Simulation summary

* AlLiSe2 (R3m): DFT (PBEsol) (remark: without LO-TO splitting) top optical phonon 463 cm⁻¹